Calculated properties

| Compound | Symmetry | Case | Functional | Remark | Result |
|---|---|---|---|---|---|
| P_Ti in C49-TiSi2(021) (Si termination, site depth 1.0 Å) | - | axes a < c < b, P relaxes off the site | rev-vdW-DF2 | this method missed its lab check on pure metals; the real surface would probably be partly covered by its own adatoms; metastable, as the impurity lies lower away from the site; reference state: metastable, as a structure with a displaced host atom lies over 1 eV lower | E_seg (vs. equivalent site 4.5 Å deep, negative when this site is preferred) -1.75 eV |
| monoclinic ZrO2 | P21/c | interstitial F next to interstitial H, in its lowest form at each charge | r2SCAN meta-GGA | the supercell may bias an open shell's anisotropy; not checked against measurements | lowest principal value of the force dipole tensor at defect charge q = +1, Fermi level at the top of the valence band (positive when it dilates the crystal) -2.1 eV; P2 (principal elastic dipole components ordered P1 ≤ P2 ≤ P3, positive = expansive), q = +1, EF = E_VBM 2.7 eV; P1 in the +1 charge state for EF = Ev (elastic dipole principal values ordered P1 ≥ P2 ≥ P3, positive for dilatation of the crystal) 8.3 eV |
| Mo (molybdenum) | Im-3m | freestanding [110]-oriented nanowire, 0.79 nm in diameter,, 14 atoms per repeat | RPBE on rescaled r2SCAN geometries | - | electronic density of states at the Fermi energy, N(EF) 1.76 states/(eV atom) |
| free-standing (101) slab of tetragonal (P42/nmc) ZrO2 with 6 cation layers | - | indexed on a 3.6 × 3.6 × 5.2 Å cell, bare, doped with 2 Y for Zr and 1 O vacancy per 45 Å² cell, dopants in the outermost cation layer | r2SCAN on r2SCAN+rVV10 geometries | not checked against measurements | solution energy E_sol with respect to C-type Y2O3 and monoclinic ZrO2 -0.652 eV per Y; change in vacuum-level discontinuity on dopant incorporation (surface near the dopants minus remote surface) -0.49 eV |
| aqueous half-reaction [Cu(CO3)(H2O)4] + e⁻ ⇌ [Cu(CO3)(H2O)2]⁻ + 2 H2O | - | ligand, in any protonation state: carbonate | ωB97M-V/SMD//B3LYP-D4 with no outer waters and a literature proton hydration energy | this method missed its lab check; the method's mean absolute error on like measurements is 0.49 V | standard-state reduction potential referenced to SHE 0.15 V |
| a-In-Zn-O (cation ratio In:Zn = 5:1) | - | O atom (bonded to 3 In and 1 Zn; 2.26 Å from the defect) at interstitial H (charge -1; as a hydroxyl; nearest metals In at 2.4 Å, In at 2.7 Å, In at 2.7 Å, In at 2.7 Å and In at 2.8 Å) | LAK on r2SCAN geometries | such values missed their lab check; a learned potential made the glass; it may ionize in a larger cell; metals trap two of the electrons, and in HSE06 such forms are almost never as stable as charge +1; the sign means little, as η is near 1 | ¹⁷O QCC (C_Q) -1.85 MHz |
| AlMe2Cl adsorbed on chlorinated α-Al2O3(0001), with 5.1 terminal Cl and 5.1 bridging OH per nm² | - | coverage 0.73 per nm², intact | rev-vdW-DF2//r2SCAN+rVV10 | not checked against measurements; counts from the monomer, though the vapour can be largely dimers | adsorption energy E_ads (negative = exothermic) -0.70 eV |
| Si(111) with a monolayer of H (one on each outermost Si atom) | - | etch step (*Si)SiH2Cl + HCl(g) → *SiH + SiH2Cl2(g) (HCl breaking the last Si-Si back bond), 1.15 nm² cell | r2SCAN+rVV10 | its k-points omit Γ, so the gap may be too wide | vacuum-referenced energy of the slab's lowest unoccupied state after reaction and desorption of any volatile product -3.62 eV |
| the aqueous cleavage of the Si-H bond of SiH(SiH3)2-H (a cluster model of silicon) by HF with HCl | - | 3 further explicit waters, etchant at 1 mol/L, its parts already together, direct path with no adduct | ωB97M-V/SMD//B3LYP-D4 | this method missed its lab check; the change with temperature is unreliable | activation free energy at 80 °C (largest rise from the reactants or any earlier minimum) 105.3 kJ/mol; log10 of the Eyring rate constant per bond (s⁻¹) at 80 °C and 1 M preassociated etchant -2.7 |
| CH3NH* → CH3N* + H* on Ni(111) | - | - | optB88-vdW//rev-vdW-DF2 | not checked against measurements | reaction energy relative to isolated adsorbed species, without coadsorbate interactions -0.53 eV |
| dissociative electron attachment to gas-phase BCl3(PH3) yielding Cl⁻ and BCl2(PH3) | - | - | PBE0-D3(BJ)//ωB97X-D3(BJ) | not checked against measurements | thermodynamic threshold (T = 0 K) 0.80 eV |
| AlH2F* → AlHF* + H* on Ru(0001) | - | - | optB88-vdW//rev-vdW-DF2 | this method puts whole depositions too far uphill | reaction energy relative to isolated adsorbed species, without coadsorbate interactions -0.02 eV |
| reduced-density amorphous SiO2 | - | reaction Si-O + HF → Si-F + H-O of one molecule with one Si-O bond, at one 1.63 Å bond picked for a low product, with the attacked Si bonded to 4 O, and the leaving O to 2 Si at an angle of 160° to the bond, before the molecule comes | r2SCAN+rVV10 | the glass is a bond-switching model | net charge on the attacked Si by Bader partitioning 3.26 e; partial charge (Bader) on the leaving O -1.64 e |
| 1L-PtSe2 on polar 1L-Ga2Se3 (α-In2Se3 type) | - | 1×1 on 1×1 cells, the polar layer strained to fit, the polar layer's dipole away from PtSe2, which lies on its sixfold side | rev-vdW-DF2 with spin-orbit coupling | not checked against measurements | VBM relative to the vacuum level above (at 0.31 of the way from Γ to K) -5.602 eV; fraction of the VBM state localized on layer 1 from the bottom 21 %; fraction of the VBM state localized on layer 2 from the bottom 79 %; CB minimum w.r.t. the vacuum above the top surface (k at 0.96 of Γ→M) -5.115 eV; share of the CBM partial charge density in layer 1 from the bottom 92 %; share of the CBM partial charge density in layer 2 from the bottom 8 % |
| amorphous In-Ga-Zn oxide (In:Ga:Zn = 5:1:6) | - | O atom (bonded to 3 In; 3.08 Å from the defect) at an O vacancy (charge +2; the missing O was bonded to 2 In and 2 Zn; nearest metals In at 2.5 Å, Zn at 2.6 Å, Zn at 2.6 Å, Zn at 2.6 Å and In at 2.7 Å) | LAK on r2SCAN geometries | such values missed their lab check; a learned potential made the glass; the sign means little, as η is near 1 | ¹⁷O QCC (C_Q) -3.21 MHz |
| wurtzite Al0.75Sc0.25N doped with Si (6.25% of cation sites), charge-compensated by cation vacancies (2.08% of cation sites) | - | (0001) film at +3% biaxial strain, one quasi-random Al32Sc12Si3N48 cell | r2SCAN+rVV10 | this method missed its lab check | high-frequency relative permittivity ε∞ perpendicular to c 4.87; extraordinary component of the high-frequency dielectric tensor, E ∥ c 5.11 |
| GaN (space group P6_3mc) doped with 9.2×10²⁰ cm⁻³ of Si replacing 2.08% of the N atoms | - | periodic array of neutral dopants, at the undoped r2SCAN lattice, no spin-orbit coupling | TASK on r2SCAN geometries | not checked against measurements; one dopant per cell can't show mixed charge states | number of free carriers each dopant contributes to the host bands 0.00 |
| the reaction Al(C2H5)2(acac)* → Al(C2H5)2* + acac* on Al/Co-terminated CoAl(110) | - | acac: acetylacetonate | harmonic transition-state theory on optB88-vdW//rev-vdW-DF2 | the same calculation in rev-vdW-DF2 missed its lab check on barriers; the program warned about an electronic state; DFT didn't follow the whole path | log10(kf/s⁻¹) at 200 °C 2.2; log10(kf/s⁻¹) at 300 °C 4.1; log10(kf/s⁻¹) at 400 °C 5.5; log₁₀(k_−1/s⁻¹), reverse step, per site with θ = 1 for each reacting adsorbate, T = 300 °C 8.4; log10 of the reaction probability per incident gas molecule at 300 °C -0.3 |
| beta-Si3N4 | P63/m | Au on Si's site, net spin 0 μB at charge -1 and 1 μB at charge -2, in a metastable form at charge -1 | HISS | a lower electronic state was found; such values missed their lab check | vertical emission energy for radiative capture of an electron by the defect in charge state -1 3.44 eV; vertical electron photoionization energy of the defect in charge state -2 4.88 eV; vertical photoluminescence energy for hole capture at charge -2 1.74 eV; optical ionization energy (vertical) for hole detrapping from charge -1 3.19 eV |
| tetragonal SrTiO3 | I4/mcm | Cu on Ti's site, charge -1, spin 1, about C1 symmetry, nucleus: Ti with 6 O at 1.91 to 2.01 Å, 3.9 Å from the atom with the most spin, mean of 3 alike | PBEsol on HSE06 geometries | some of the distortion may be the host's own | Voronoi spin population of the atom 0.016 electrons |
| gas-phase reaction AsH2I → AsH + HI | - | - | transition-state theory on ωB97M-V | not checked against measurements; spin-contaminated; the products need a change of spin | common logarithm of the unimolecular rate coefficient in the high-pressure limit (s⁻¹), 200 °C -10.0; common logarithm of the unimolecular rate coefficient in the high-pressure limit (s⁻¹), 300 °C -5.8; common logarithm of the unimolecular rate coefficient in the high-pressure limit (s⁻¹), 400 °C -2.8 |
| gas-phase reaction W(NEtMe)6 → WH(NEtMe)5 + MeN=CHMe | - | - | PBE0-D3(BJ) | not checked against measurements | enthalpy of activation at 298 K (one step) 241.4 kJ/mol; activation entropy ΔS‡ at T = 298 K and p = 1 bar for a single step -11 J/(mol K) |
| W | Im-3m | (3 2 -1) surface, unreconstructed, vicinal to (110) | r2SCAN+rVV10 on rescaled PBEsol geometries | not checked against measurements | surface energy σ 4.16 J/m² |
| aqueous [TiF6]³⁻ ion | - | octahedral, doublet | ωB97M-V/SMD//B3LYP-D4 with no outer waters | - | IAO net charge q(Ti) 1.45 e; average net charge per F ligand from IAO population analysis -0.74 e; Nα − Nβ on Ti 0.93 |
| InGaZnO4 (amorphous, low density, 4.75 g/cm³) | - | O atom (bonded to 2 In and 1 Ga; 3.57 Å from the defect) at an O vacancy holding two H (charge 0; as two H on metals; the missing O was bonded to 1 In, 1 Ga and 1 Zn; nearest metals Ga at 2.0 Å, Zn at 2.2 Å, In at 2.2 Å, Ga at 3.0 Å and Zn at 3.7 Å) | r2SCAN meta-GGA | not checked against measurements; a learned potential made the glass; with the core hole its sign may differ | O 1s XPS binding energy shift (initial-state approximation) referenced to the mean of all O sites in the defect-free film 0.26 eV; O 1s BE shift (initial state only, same atom, defective minus pristine) 0.05 eV |
| N_O defect in amorphous Ga2O3 | - | at an O site originally bonded to Ga at 1.86 Å, Ga at 1.94 Å, Ga at 2.05 Å, Ga at 2.08 Å | DD-PBE0 | a learned potential made the glass; not checked against measurements, and a related check on crystals missed; one site in one model | Ec − ε(−/+) 1.93 eV; ε(−/+) − Ev 2.99 eV |
| Hf2Si (dihafnium silicide) | I4/mcm | stoichiometric crystal | RPBE + transition-state theory with r2SCAN vibrations | the same calculation in r2SCAN missed its lab check on diffusion in compounds; a lower path may exist | diffusion activation energy Q of Si in the c direction at 300 °C (net atomic transport, not tracer) 3.99 eV; log10 D_Si (cm²/s) at 100 °C, ∥ c, net transport, not tracer -53.9; log10 D_Si (cm²/s) at 300 °C, ∥ c, net transport, not tracer -35.1; log10 D_Si (cm²/s) at 400 °C, ∥ c, net transport, not tracer -29.9 |
| gaseous GaMe2 | - | name: dimethylgallium | binary-encounter-Bethe (BEB) theory on Hartree-Fock orbitals with an ωB97M-V threshold | not checked against measurements | electron-impact TICS at 8 eV 0.191 Å²; electron-impact TICS at 10 eV 0.567 Å²; electron-impact TICS at 12 eV 1.07 Å²; electron-impact TICS at 15 eV 1.89 Å²; electron-impact TICS at 20 eV 4.12 Å²; electron-impact TICS at 30 eV 6.94 Å² |
| gaseous Ti(NEt2) | - | name: (diethylamido)titanium | ωB97M-V//ωB97X-D3(BJ) | a ground state's spin is unsure; not a one-electron transition, so may not be a spectrum's first strong band | ΔE_relax (cation, neutral geometry → rearranged cation geometry) -0.19 eV |
| Cl2/CoSi2(111) adsorption system, bare substrate with Si-Co-Si trilayer termination | - | coverage 0.91 per nm², reacted: split into 2 × Cl (on Co and Si), 1 Cl-Cl bond opened | RPBE | - | shortest Cl-Si bond length between adsorbate and surface 2.19 angstrom |
| the aqueous oxidation of the Si-Si bond of Si(SiH3)2(OH)-SiH3 (a cluster model of silicon) by H2O2 | - | 1 further explicit water, etchant at 1 mol/L, multistep oxidation | PBE0-D3(BJ)/SMD//B3LYP-D4 | this method missed its lab check | ΔGRC relative to isolated reactants (T = 25 °C) 26.5 kJ/mol; ΔG(separated reactants → TS1) for Si-O formation with 2 H transfers at 25 °C 116.2 kJ/mol; G(adduct intermediate) − G(separated reactants) at 25 °C 101.9 kJ/mol; ΔG‡ of TS2 measured from the separated reactants at 25 °C (Si–O formation with Si–Si and O–O scission and 2 H transfers) 112.3 kJ/mol; Gibbs free energy change from the separated reactants to the product complex at 25 °C -476.2 kJ/mol |
| zinc-blende GaP | F-43m | vacancy of Ga next to a vacancy of P, in its lowest form at each charge | HSE06 hybrid DFT | it may have changed its form; not checked against measurements | (+1/0) transition level above the valence band maximum under -2% biaxial (001) in-plane strain, for the lowest-energy orientation 0.354 eV |